Relaxed structures from a DFT study of an adlayer of atomic F on Al-terminated D023-ZrAl3(110)

They can include metastable forms and reference structures, such as a clean host or a free molecule. Learned potentials proposed many of the starting structures, and made any amorphous part.

A slab (Al66F21Zr18), relaxed in rev-vdW-DF2 with the first 48 atoms held:
105
Lattice="12.1265 0 0 -0.2084 12.1247 0 0 0 25" pbc="T T F"
Al 6.063 0 6
Al 0.993 1.01 6
Al 8.05 2.021 6
Al 2.979 3.031 6
Al 10.036 4.042 6
Al 4.966 5.052 6
Al -0.104 6.062 6
Al 6.952 7.073 6
Al 1.882 8.083 6
Al 8.938 9.094 6
Al 3.869 10.104 6
Al 10.925 11.114 6
Al 3.529 0.505 7.417
Zr 10.662 1.439 7.417
Zr 5.437 2.602 7.417
Al 0.444 3.537 7.417
Al 7.502 4.546 7.417
Zr 2.508 5.481 7.417
Zr 9.41 6.644 7.417
Al 4.416 7.579 7.417
Al 11.474 8.588 7.417
Zr 6.481 9.523 7.417
Zr 1.256 10.685 7.417
Al 8.389 11.62 7.417
Al 6.063 0 8.834
Al 0.993 1.01 8.834
Al 8.05 2.021 8.834
Al 2.979 3.031 8.834
Al 10.036 4.042 8.834
Al 4.966 5.052 8.834
Al -0.104 6.062 8.834
Al 6.952 7.073 8.834
Al 1.882 8.083 8.834
Al 8.938 9.094 8.834
Al 3.869 10.104 8.834
Al 10.925 11.114 8.834
Zr 3.451 0.581 10.25
Al 10.584 1.516 10.25
Al 5.515 2.525 10.25
Zr 0.522 3.46 10.25
Zr 7.423 4.623 10.25
Al 2.43 5.558 10.25
Al 9.488 6.567 10.25
Zr 4.495 7.502 10.25
Zr 11.396 8.665 10.25
Al 6.403 9.599 10.25
Al 1.334 10.608 10.25
Zr 8.467 11.543 10.25
Al 9.995 4.006 11.612
Al -0.078 6.095 11.628
Al 5.824 12.123 11.608
Al 0.998 1.031 11.7
Al 8.078 2.076 11.744
Al 2.95 3.05 11.71
Al 4.953 5.074 11.675
Al 6.932 7.097 11.677
Al 1.793 8.064 11.667
Al 8.93 9.124 11.702
Al 3.89 10.2 11.677
Al 10.924 11.126 11.667
Al 0.222 3.738 13.014
Zr 9.348 6.688 13.037
Al 4.018 7.968 13.032
Zr 1.241 10.706 13.032
Al 8.174 11.866 13.012
Al 3.432 0.614 13.144
Zr 5.388 2.657 13.058
Al 11.376 8.681 13.14
Al 7.395 4.642 13.16
Zr 2.608 5.461 13.239
Zr 6.501 9.5 13.182
Zr 10.802 1.28 13.314
Al 6.102 0.227 14.347
Al 9.978 4.175 14.372
Al 11.782 6.083 14.386
F 2.147 4.034 14.941
F 4.145 5.709 14.893
F 6.093 8.059 14.867
Al 1.536 8.57 14.872
F 7.955 9.878 14.922
Al 3.348 10.496 14.903
F 10.324 11.855 14.922
F 0.187 1.578 14.975
Al 7.39 2.425 15.046
Al 3.423 2.806 15.124
Al 7.366 6.82 15.078
Al 9.217 8.636 15.105
F 1.179 6.772 15.245
F 5.143 10.842 15.207
Al 1.505 0.364 15.399
F 9.184 2.788 15.369
Al 5.424 4.467 15.398
Al 11.591 10.576 15.385
F 11.102 4.927 15.722
F 7.138 0.787 15.847
F 3.118 8.885 15.817
F 2.404 1.757 16.167
F 6.335 5.839 16.175
F 0.503 9.128 16.238
F 10.222 9.654 16.184
F 2.777 11.496 16.273
F 6.789 3.43 16.382
F 8.254 7.74 16.419
F 4.206 3.721 16.545
F 0.164 11.726 16.639

A slab (Al66F21Zr18), relaxed in rev-vdW-DF2 with the first 48 atoms held:
105
Lattice="12.1265 0 0 -0.2084 12.1247 0 0 0 25" pbc="T T F"
Al 6.063 0 6
Al 0.993 1.01 6
Al 8.05 2.021 6
Al 2.979 3.031 6
Al 10.036 4.042 6
Al 4.966 5.052 6
Al -0.104 6.062 6
Al 6.952 7.073 6
Al 1.882 8.083 6
Al 8.938 9.094 6
Al 3.869 10.104 6
Al 10.925 11.114 6
Al 3.529 0.505 7.417
Zr 10.662 1.439 7.417
Zr 5.437 2.602 7.417
Al 0.444 3.537 7.417
Al 7.502 4.546 7.417
Zr 2.508 5.481 7.417
Zr 9.41 6.644 7.417
Al 4.416 7.579 7.417
Al 11.474 8.588 7.417
Zr 6.481 9.523 7.417
Zr 1.256 10.685 7.417
Al 8.389 11.62 7.417
Al 6.063 0 8.834
Al 0.993 1.01 8.834
Al 8.05 2.021 8.834
Al 2.979 3.031 8.834
Al 10.036 4.042 8.834
Al 4.966 5.052 8.834
Al -0.104 6.062 8.834
Al 6.952 7.073 8.834
Al 1.882 8.083 8.834
Al 8.938 9.094 8.834
Al 3.869 10.104 8.834
Al 10.925 11.114 8.834
Zr 3.451 0.581 10.25
Al 10.584 1.516 10.25
Al 5.515 2.525 10.25
Zr 0.522 3.46 10.25
Zr 7.423 4.623 10.25
Al 2.43 5.558 10.25
Al 9.488 6.567 10.25
Zr 4.495 7.502 10.25
Zr 11.396 8.665 10.25
Al 6.403 9.599 10.25
Al 1.334 10.608 10.25
Zr 8.467 11.543 10.25
Al 10.092 4.052 11.608
Al 3.868 10.14 11.625
Al 1.026 1.008 11.654
Al 8.019 1.99 11.736
Al 2.981 3.018 11.708
Al 4.97 5.038 11.66
Al -0.098 5.991 11.65
Al 2.004 8.124 11.727
Al 8.952 9.057 11.684
Al 10.937 11.1 11.658
Al 6.022 0.06 11.845
Al 6.965 7.023 11.757
Zr 10.73 1.392 13.003
Al 7.713 4.358 13.027
Al 11.826 8.303 13.014
Al 3.462 0.477 13.134
Al 0.525 3.476 13.123
Zr 2.564 5.455 13.087
Zr 9.433 6.611 13.086
Zr 6.55 9.509 13.072
Zr 1.205 10.737 13.073
Al 8.535 11.532 13.117
Zr 5.353 2.718 13.215
Al 4.557 7.496 13.154
Al 3.988 10.143 14.331
Al 10.041 3.848 14.37
F 10.805 7.814 14.395
Al 0.863 1.131 14.735
F 5.832 4.303 14.79
F -0.173 10.301 14.815
Al 6.11 11.751 14.808
F 4.136 2.394 15.028
Al 8.882 1.577 15.075
Al 0.637 5.474 15.142
F 8.491 6.606 15.104
Al 2.432 7.469 15.056
Al 7.001 7.564 15.081
Al 10.711 11.62 15.245
F 7.028 1.305 15.254
Al 4.562 5.545 15.337
Al 2.754 3.577 15.391
F 11.008 5.08 15.439
F 2.718 9.248 15.403
Al 8.002 9.922 15.475
F 4.534 11.408 15.681
F 1.865 2.076 15.917
F 9.022 3.216 15.868
F 0.879 7.1 16.017
F 9.693 10.264 15.99
F 5.999 6.437 16.051
F 0.144 0.206 16.245
F 3.571 6.914 16.328
F 9.608 0.588 16.361
F 1.319 4.437 16.428
F 7.068 11.178 16.358
F 3.937 4.353 16.59
F 7.659 8.535 16.578

A slab (Al66F21Zr18), relaxed in rev-vdW-DF2 with the first 48 atoms held:
105
Lattice="12.1265 0 0 -0.2084 12.1247 0 0 0 25" pbc="T T F"
Al 6.063 0 6
Al 0.993 1.01 6
Al 8.05 2.021 6
Al 2.979 3.031 6
Al 10.036 4.042 6
Al 4.966 5.052 6
Al -0.104 6.062 6
Al 6.952 7.073 6
Al 1.882 8.083 6
Al 8.938 9.094 6
Al 3.869 10.104 6
Al 10.925 11.114 6
Al 3.529 0.505 7.417
Zr 10.662 1.439 7.417
Zr 5.437 2.602 7.417
Al 0.444 3.537 7.417
Al 7.502 4.546 7.417
Zr 2.508 5.481 7.417
Zr 9.41 6.644 7.417
Al 4.416 7.579 7.417
Al 11.474 8.588 7.417
Zr 6.481 9.523 7.417
Zr 1.256 10.685 7.417
Al 8.389 11.62 7.417
Al 6.063 0 8.834
Al 0.993 1.01 8.834
Al 8.05 2.021 8.834
Al 2.979 3.031 8.834
Al 10.036 4.042 8.834
Al 4.966 5.052 8.834
Al -0.104 6.062 8.834
Al 6.952 7.073 8.834
Al 1.882 8.083 8.834
Al 8.938 9.094 8.834
Al 3.869 10.104 8.834
Al 10.925 11.114 8.834
Zr 3.451 0.581 10.25
Al 10.584 1.516 10.25
Al 5.515 2.525 10.25
Zr 0.522 3.46 10.25
Zr 7.423 4.623 10.25
Al 2.43 5.558 10.25
Al 9.488 6.567 10.25
Zr 4.495 7.502 10.25
Zr 11.396 8.665 10.25
Al 6.403 9.599 10.25
Al 1.334 10.608 10.25
Zr 8.467 11.543 10.25
Al 10.071 4.034 11.605
Al 12 5.959 11.645
Al 1.994 8.114 11.644
Al 3.866 10.13 11.633
Al 1.034 0.992 11.678
Al 8.007 1.952 11.744
Al 2.977 3.019 11.698
Al 4.972 5.058 11.665
Al 6.972 7.043 11.704
Al 8.961 9.071 11.664
Al 10.944 11.092 11.662
Al 6.014 0.051 11.869
Zr 10.731 1.373 13.026
Al 7.739 4.3 13.011
Zr 2.536 5.469 13.041
Al 3.463 0.463 13.143
Al 0.525 3.459 13.118
Al 4.546 7.489 13.147
Al 11.925 8.128 13.052
Zr 6.562 9.47 13.067
Zr 1.199 10.678 13.106
Zr 5.316 2.773 13.242
Zr 9.393 6.704 13.198
Al 8.56 11.475 13.159
Al 4.077 10.243 14.336
Al 10.004 3.79 14.354
Al 0.879 1.145 14.748
F 5.68 4.39 14.839
F 9.711 8.185 14.838
F 7.983 6.248 14.908
Al 2.269 7.579 14.923
F -0.112 10.363 14.862
F 4.047 2.457 14.997
Al 0.499 5.578 14.993
Al 8.92 1.506 15.145
Al 6.763 7.524 15.135
Al 6.404 11.406 15.088
F 10.828 5.237 15.259
F 2.673 9.352 15.258
Al 2.628 3.638 15.351
Al 4.383 5.606 15.369
Al 8.494 9.465 15.385
Al 10.776 11.652 15.358
F 7.153 1.034 15.456
F 4.735 11.293 15.82
F 1.81 2.146 15.947
F 9.021 3.182 15.878
F 0.709 7.187 15.899
F 5.731 6.515 16.198
F 9.897 10.287 16.174
F 0.239 0.241 16.298
F 1.108 4.52 16.299
F 3.324 7.001 16.26
F 9.726 0.601 16.446
F 7.415 10.764 16.403
F 7.758 8.243 16.531
F 3.731 4.414 16.608

A slab (Al66F24Zr18), relaxed in rev-vdW-DF2 with the first 48 atoms held:
108
Lattice="12.1265 0 0 -0.2084 12.1247 0 0 0 25" pbc="T T F"
Al 6.063 0 6
Al 0.993 1.01 6
Al 8.05 2.021 6
Al 2.979 3.031 6
Al 10.036 4.042 6
Al 4.966 5.052 6
Al -0.104 6.062 6
Al 6.952 7.073 6
Al 1.882 8.083 6
Al 8.938 9.094 6
Al 3.869 10.104 6
Al 10.925 11.114 6
Al 3.529 0.505 7.417
Zr 10.662 1.439 7.417
Zr 5.437 2.602 7.417
Al 0.444 3.537 7.417
Al 7.502 4.546 7.417
Zr 2.508 5.481 7.417
Zr 9.41 6.644 7.417
Al 4.416 7.579 7.417
Al 11.474 8.588 7.417
Zr 6.481 9.523 7.417
Zr 1.256 10.685 7.417
Al 8.389 11.62 7.417
Al 6.063 0 8.834
Al 0.993 1.01 8.834
Al 8.05 2.021 8.834
Al 2.979 3.031 8.834
Al 10.036 4.042 8.834
Al 4.966 5.052 8.834
Al -0.104 6.062 8.834
Al 6.952 7.073 8.834
Al 1.882 8.083 8.834
Al 8.938 9.094 8.834
Al 3.869 10.104 8.834
Al 10.925 11.114 8.834
Zr 3.451 0.581 10.25
Al 10.584 1.516 10.25
Al 5.515 2.525 10.25
Zr 0.522 3.46 10.25
Zr 7.423 4.623 10.25
Al 2.43 5.558 10.25
Al 9.488 6.567 10.25
Zr 4.495 7.502 10.25
Zr 11.396 8.665 10.25
Al 6.403 9.599 10.25
Al 1.334 10.608 10.25
Zr 8.467 11.543 10.25
Al 6.128 0.014 11.701
Al 1.021 0.989 11.671
Al 8.037 1.955 11.701
Al 3.002 3.004 11.671
Al 10.101 4.056 11.701
Al 4.994 5.03 11.671
Al 12.009 5.997 11.701
Al 6.974 7.045 11.671
Al 1.948 8.097 11.701
Al 8.966 9.072 11.671
Al 3.855 10.038 11.701
Al 10.947 11.087 11.671
Zr 10.716 1.387 13.01
Zr 2.562 5.428 13.01
Zr 6.535 9.47 13.01
Al 3.864 0.176 13.06
Al 0.605 3.378 13.132
Al 7.837 4.217 13.06
Al 4.578 7.42 13.132
Al 11.81 8.258 13.06
Al 8.551 11.461 13.132
Zr 5.345 2.693 13.23
Zr 9.318 6.734 13.23
Zr 1.164 10.776 13.23
F 1.679 0.153 14.85
F 3.848 2.361 14.85
F 5.651 4.195 14.85
F 7.82 6.402 14.849
F 9.624 8.237 14.85
F 11.793 10.444 14.849
Al 8.628 1.611 14.884
Al 10.456 3.47 14.885
Al 0.475 5.652 14.885
Al 2.302 7.512 14.885
Al 4.447 9.694 14.884
Al 6.275 11.553 14.884
F 6.853 1.211 15.25
F 10.825 5.252 15.251
F 2.671 9.294 15.251
Al 0.422 1.419 15.364
Al 2.561 3.595 15.364
Al 4.394 5.461 15.364
Al 6.533 7.638 15.363
Al 8.366 9.502 15.363
Al 10.506 11.679 15.363
F 8.839 3.23 15.78
F 0.686 7.272 15.78
F 4.659 11.315 15.779
F 9.312 0.651 16.232
F 1.761 2.242 16.241
F 11.428 2.803 16.232
F 1.158 4.692 16.233
F 5.734 6.284 16.241
F 3.274 6.845 16.232
F 5.13 8.734 16.231
F 9.706 10.326 16.239
F 7.246 10.887 16.231
F 11.882 0.239 16.593
F 3.729 4.281 16.594
F 7.702 8.324 16.593

A slab (Al66F24Zr18), relaxed in rev-vdW-DF2 with the first 48 atoms held:
108
Lattice="12.1265 0 0 -0.2084 12.1247 0 0 0 25" pbc="T T F"
Al 6.063 0 6
Al 0.993 1.01 6
Al 8.05 2.021 6
Al 2.979 3.031 6
Al 10.036 4.042 6
Al 4.966 5.052 6
Al -0.104 6.062 6
Al 6.952 7.073 6
Al 1.882 8.083 6
Al 8.938 9.094 6
Al 3.869 10.104 6
Al 10.925 11.114 6
Al 3.529 0.505 7.417
Zr 10.662 1.439 7.417
Zr 5.437 2.602 7.417
Al 0.444 3.537 7.417
Al 7.502 4.546 7.417
Zr 2.508 5.481 7.417
Zr 9.41 6.644 7.417
Al 4.416 7.579 7.417
Al 11.474 8.588 7.417
Zr 6.481 9.523 7.417
Zr 1.256 10.685 7.417
Al 8.389 11.62 7.417
Al 6.063 0 8.834
Al 0.993 1.01 8.834
Al 8.05 2.021 8.834
Al 2.979 3.031 8.834
Al 10.036 4.042 8.834
Al 4.966 5.052 8.834
Al -0.104 6.062 8.834
Al 6.952 7.073 8.834
Al 1.882 8.083 8.834
Al 8.938 9.094 8.834
Al 3.869 10.104 8.834
Al 10.925 11.114 8.834
Zr 3.451 0.581 10.25
Al 10.584 1.516 10.25
Al 5.515 2.525 10.25
Zr 0.522 3.46 10.25
Zr 7.423 4.623 10.25
Al 2.43 5.558 10.25
Al 9.488 6.567 10.25
Zr 4.495 7.502 10.25
Zr 11.396 8.665 10.25
Al 6.403 9.599 10.25
Al 1.334 10.608 10.25
Zr 8.467 11.543 10.25
Al 8.05 2.075 11.643
Al 9.967 4.032 11.639
Al -0.1 6.158 11.646
Al 0.977 1.012 11.652
Al 2.947 3.046 11.686
Al 4.935 5.078 11.682
Al 6.92 7.071 11.711
Al 1.815 8.078 11.682
Al 8.914 9.083 11.669
Al 3.887 10.197 11.68
Al 10.889 11.115 11.708
Al 5.818 12.113 11.717
Zr 5.4 2.67 13.039
Al 4.051 7.964 13.042
Zr 1.213 10.719 13.01
Al 8.129 11.919 13.043
Al 3.39 0.661 13.133
Al 0.042 3.98 13.067
Zr 9.344 6.641 13.066
Al 11.309 8.705 13.141
Zr 10.774 1.39 13.214
Al 7.386 4.659 13.164
Zr 2.527 5.419 13.177
Zr 6.56 9.446 13.212
Al 7.845 2.134 14.6
F 8.148 9.859 14.74
F 0.241 1.72 14.761
F 9.737 2.647 14.821
F 3.948 5.98 14.829
F 2.347 3.95 14.873
F 6.24 8.052 14.93
Al 1.418 8.651 14.927
Al 3.326 10.491 14.862
F 10.309 12.024 14.881
Al 5.659 0.676 14.995
Al 11.366 6.322 14.965
Al 5.197 4.718 15.062
F 5.081 10.99 15.249
Al 1.48 0.477 15.332
Al 9.267 4.521 15.311
F 1.026 6.858 15.26
Al 9.398 8.589 15.34
Al 3.599 2.68 15.395
Al 7.505 6.822 15.439
Al 11.541 10.756 15.375
F 7.301 0.783 15.808
F 3.064 8.887 15.785
F 7.961 3.346 16.01
F 10.973 4.789 15.986
F 6.154 5.814 16.111
F 2.261 1.834 16.242
F 10.747 7.439 16.236
F 10.192 9.929 16.233
F 2.672 11.502 16.198
F 4.723 1.358 16.344
F 0.497 9.351 16.282
F 4.33 3.942 16.501
F 8.572 5.649 16.519
F 8.165 8.091 16.594
F 0.11 11.945 16.583

A slab (Al66F30Zr18), relaxed in rev-vdW-DF2 with the first 48 atoms held:
114
Lattice="12.1265 0 0 -0.2084 12.1247 0 0 0 25" pbc="T T F"
Al 6.063 0 6
Al 0.993 1.01 6
Al 8.05 2.021 6
Al 2.979 3.031 6
Al 10.036 4.042 6
Al 4.966 5.052 6
Al -0.104 6.062 6
Al 6.952 7.073 6
Al 1.882 8.083 6
Al 8.938 9.094 6
Al 3.869 10.104 6
Al 10.925 11.114 6
Al 3.529 0.505 7.417
Zr 10.662 1.439 7.417
Zr 5.437 2.602 7.417
Al 0.444 3.537 7.417
Al 7.502 4.546 7.417
Zr 2.508 5.481 7.417
Zr 9.41 6.644 7.417
Al 4.416 7.579 7.417
Al 11.474 8.588 7.417
Zr 6.481 9.523 7.417
Zr 1.256 10.685 7.417
Al 8.389 11.62 7.417
Al 6.063 0 8.834
Al 0.993 1.01 8.834
Al 8.05 2.021 8.834
Al 2.979 3.031 8.834
Al 10.036 4.042 8.834
Al 4.966 5.052 8.834
Al -0.104 6.062 8.834
Al 6.952 7.073 8.834
Al 1.882 8.083 8.834
Al 8.938 9.094 8.834
Al 3.869 10.104 8.834
Al 10.925 11.114 8.834
Zr 3.451 0.581 10.25
Al 10.584 1.516 10.25
Al 5.515 2.525 10.25
Zr 0.522 3.46 10.25
Zr 7.423 4.623 10.25
Al 2.43 5.558 10.25
Al 9.488 6.567 10.25
Zr 4.495 7.502 10.25
Zr 11.396 8.665 10.25
Al 6.403 9.599 10.25
Al 1.334 10.608 10.25
Zr 8.467 11.543 10.25
Al 6.061 0.045 11.625
Al 2.993 3.056 11.633
Al 12.01 5.957 11.646
Al 1.026 0.993 11.686
Al 8.032 2.051 11.679
Al 10.08 4.057 11.678
Al 4.997 5.06 11.743
Al 1.991 8.087 11.673
Al 8.924 9.066 11.669
Al 3.856 10.076 11.713
Al 10.894 11.101 11.704
Al 6.964 7.002 11.761
Zr 5.437 2.658 13.033
Al 11.896 8.23 12.995
Zr 1.21 10.687 13.033
Zr 10.738 1.418 13.066
Al 0.55 3.44 13.104
Al 7.807 4.357 13.14
Zr 2.531 5.433 13.121
Zr 9.404 6.653 13.111
Zr 6.447 9.471 13.053
Al 4.454 7.488 13.196
Al 8.203 11.803 13.159
Al 3.862 0.177 13.275
F 3.612 1.797 14.083
F 9.415 10.217 14.548
F 11.916 7.54 14.663
F -0.129 10.144 14.773
F 1.861 11.918 14.77
F 4.652 12.04 14.796
F 7.393 8.479 14.855
Al 0.661 0.951 14.988
F 10.109 2.691 15.027
F 9.58 7.703 15.047
F 5.535 3.389 15.055
Al 0.38 5.834 15.107
F 10.727 5.322 15.202
Al 8.639 1.393 15.31
Al 4.53 4.869 15.344
Al 6.25 11.261 15.324
Al 2.118 3.652 15.366
Al 2.718 7.01 15.44
Al 4.965 8.978 15.523
Al 10.679 11.246 15.481
F 6.113 5.672 15.793
Al 8.757 9.078 15.881
F 7.042 0.716 15.953
F 1.647 2.038 16.017
Al 9.484 4.176 16.041
F 3.229 8.668 15.995
F 8.156 2.902 16.22
F 9.647 0.32 16.34
F 0.783 4.45 16.296
F 1.226 6.899 16.446
F 7.643 10.419 16.378
F -0.143 12.086 16.444
F 3.534 3.727 16.471
F 8.439 5.561 16.505
F 3.824 6.175 16.569
F 5.147 10.443 16.589
F 10.18 9.901 16.694
F 5.764 7.928 16.756
Al 7.026 6.613 17.047
F 8.231 7.959 17.205
F 10.351 3.903 17.431
F 6.634 6.018 18.531

A slab (Al66F30Zr18), relaxed in rev-vdW-DF2 with the first 48 atoms held:
114
Lattice="12.1265 0 0 -0.2084 12.1247 0 0 0 25" pbc="T T F"
Al 6.063 0 6
Al 0.993 1.01 6
Al 8.05 2.021 6
Al 2.979 3.031 6
Al 10.036 4.042 6
Al 4.966 5.052 6
Al -0.104 6.062 6
Al 6.952 7.073 6
Al 1.882 8.083 6
Al 8.938 9.094 6
Al 3.869 10.104 6
Al 10.925 11.114 6
Al 3.529 0.505 7.417
Zr 10.662 1.439 7.417
Zr 5.437 2.602 7.417
Al 0.444 3.537 7.417
Al 7.502 4.546 7.417
Zr 2.508 5.481 7.417
Zr 9.41 6.644 7.417
Al 4.416 7.579 7.417
Al 11.474 8.588 7.417
Zr 6.481 9.523 7.417
Zr 1.256 10.685 7.417
Al 8.389 11.62 7.417
Al 6.063 0 8.834
Al 0.993 1.01 8.834
Al 8.05 2.021 8.834
Al 2.979 3.031 8.834
Al 10.036 4.042 8.834
Al 4.966 5.052 8.834
Al -0.104 6.062 8.834
Al 6.952 7.073 8.834
Al 1.882 8.083 8.834
Al 8.938 9.094 8.834
Al 3.869 10.104 8.834
Al 10.925 11.114 8.834
Zr 3.451 0.581 10.25
Al 10.584 1.516 10.25
Al 5.515 2.525 10.25
Zr 0.522 3.46 10.25
Zr 7.423 4.623 10.25
Al 2.43 5.558 10.25
Al 9.488 6.567 10.25
Zr 4.495 7.502 10.25
Zr 11.396 8.665 10.25
Al 6.403 9.599 10.25
Al 1.334 10.608 10.25
Zr 8.467 11.543 10.25
Al 10.063 3.993 11.612
Al 12.001 5.941 11.62
Al 1.986 8.112 11.634
Al 3.89 10.035 11.619
Al 5.849 12.085 11.615
Al 1.011 1.003 11.694
Al 8.034 1.915 11.66
Al 2.988 3.074 11.696
Al 6.986 7.051 11.706
Al 10.937 11.133 11.711
Al 4.998 5.046 11.76
Al 8.993 9.063 11.767
Al 3.616 0.25 12.982
Zr 10.691 1.459 12.988
Al 7.733 4.132 12.989
Zr 6.523 9.482 13.025
Zr 5.406 2.504 13.134
Zr 2.502 5.58 13.073
Zr 9.426 6.529 13.105
Al 4.535 7.533 13.119
Al -0.035 7.965 13.21
Zr 1.156 10.716 13.218
Al 8.409 11.627 13.152
Al 0.645 3.438 13.276
F 8.024 5.26 14.313
Al 4.21 10.305 14.436
F 5.954 1.002 14.574
F 1.468 0.225 14.73
F 3.646 2.094 14.693
F 10.447 4.979 14.704
F 9.724 10.345 14.742
F 3.754 4.569 14.755
F -0.083 7.484 14.974
F 9.476 7.704 15.009
F 6.03 3.623 15.145
F 0.046 10.158 15.163
Al 6.553 11.614 15.222
Al 6.258 7.888 15.341
F 2.877 9.332 15.27
Al 9.216 1.207 15.385
Al 0.256 1.436 15.426
Al 2.679 3.264 15.612
Al 0.91 6.014 15.553
Al 3.279 7.48 15.594
Al 8.577 9.137 15.609
F 9.143 2.933 15.848
F 6.22 6.07 15.822
Al 5.041 4.773 16.003
F 4.937 11.141 15.973
Al 10.863 10.914 16.068
F 7.628 0.841 16.166
Al 10.382 4.299 16.322
F 1.709 2.029 16.41
F 4.795 8.233 16.403
F 7.58 10.516 16.353
F 11.507 2.932 16.548
F 1.823 4.577 16.451
F 9.844 0.014 16.633
F 1.823 7.274 16.633
F 0.06 0.021 16.734
F 11.727 5.541 16.674
F 3.993 6.008 16.722
F 7.548 8.046 16.66
F 4.118 3.479 16.842
F 10.043 9.571 16.903
F 9.368 4.853 17.519

A slab (Al66F30Zr18), relaxed in rev-vdW-DF2 with the first 48 atoms held:
114
Lattice="12.1265 0 0 -0.2084 12.1247 0 0 0 25" pbc="T T F"
Al 6.063 0 6
Al 0.993 1.01 6
Al 8.05 2.021 6
Al 2.979 3.031 6
Al 10.036 4.042 6
Al 4.966 5.052 6
Al -0.104 6.062 6
Al 6.952 7.073 6
Al 1.882 8.083 6
Al 8.938 9.094 6
Al 3.869 10.104 6
Al 10.925 11.114 6
Al 3.529 0.505 7.417
Zr 10.662 1.439 7.417
Zr 5.437 2.602 7.417
Al 0.444 3.537 7.417
Al 7.502 4.546 7.417
Zr 2.508 5.481 7.417
Zr 9.41 6.644 7.417
Al 4.416 7.579 7.417
Al 11.474 8.588 7.417
Zr 6.481 9.523 7.417
Zr 1.256 10.685 7.417
Al 8.389 11.62 7.417
Al 6.063 0 8.834
Al 0.993 1.01 8.834
Al 8.05 2.021 8.834
Al 2.979 3.031 8.834
Al 10.036 4.042 8.834
Al 4.966 5.052 8.834
Al -0.104 6.062 8.834
Al 6.952 7.073 8.834
Al 1.882 8.083 8.834
Al 8.938 9.094 8.834
Al 3.869 10.104 8.834
Al 10.925 11.114 8.834
Zr 3.451 0.581 10.25
Al 10.584 1.516 10.25
Al 5.515 2.525 10.25
Zr 0.522 3.46 10.25
Zr 7.423 4.623 10.25
Al 2.43 5.558 10.25
Al 9.488 6.567 10.25
Zr 4.495 7.502 10.25
Zr 11.396 8.665 10.25
Al 6.403 9.599 10.25
Al 1.334 10.608 10.25
Zr 8.467 11.543 10.25
Al 6.14 0.002 11.524
Al 8.006 1.966 11.58
Al 10.107 4.057 11.606
Al 11.999 5.96 11.636
Al 6.931 7.071 11.642
Al 1.959 8.087 11.637
Al 3.851 9.963 11.585
Al 1.007 1.013 11.674
Al 3.003 3.038 11.699
Al 8.942 9.089 11.718
Al 10.949 11.125 11.71
Al 5.014 5.042 11.753
Zr 10.643 1.457 13.019
Zr 2.481 5.532 13.021
Zr 9.289 6.623 13.014
Zr 6.439 9.494 13.044
Zr 5.455 2.568 13.104
Al 11.979 8.101 13.106
Zr 1.244 10.778 13.134
Al 8.388 11.589 13.135
Al 4.537 7.476 13.169
Al 4.003 11.924 13.217
Al 0.601 3.423 13.253
Al 8.607 3.491 13.609
F 7.695 6.159 14.459
F 5.392 0.538 14.573
F 3.678 2.208 14.602
F 9.748 10.321 14.613
F 1.662 0.165 14.682
F 3.687 4.612 14.772
F -0.109 7.428 14.784
F 9.665 7.811 14.811
F 0.113 10.133 15.028
F 5.938 3.65 15.121
F 9.152 4.338 15.237
Al 6.519 11.393 15.225
Al 0.333 1.328 15.34
Al 0.675 5.799 15.296
Al 6.711 7.396 15.313
Al 4.768 9.446 15.256
Al 9.168 1.161 15.405
Al 2.858 7.19 15.4
Al 2.601 3.257 15.519
Al 8.739 9.124 15.614
F 3.091 8.955 15.805
F 7.442 0.757 15.933
Al 10.919 10.964 15.878
F 11.289 5.259 16.031
Al 4.953 4.777 16.053
F 1.767 1.953 16.342
F 1.602 4.485 16.353
F 6.278 5.838 16.388
F 5.455 8.25 16.44
F 7.693 10.404 16.365
F 5.113 10.87 16.354
F 11.549 2.733 16.498
F 1.467 6.982 16.541
Al 10.202 3.874 16.635
F 3.891 6.19 16.562
F 7.968 7.824 16.594
F 9.615 12.035 16.562
F 9.125 2.401 16.729
F -0.086 12.094 16.67
F 10.2 9.563 16.762
F 3.98 3.561 16.877
F 9.841 4.555 18.099
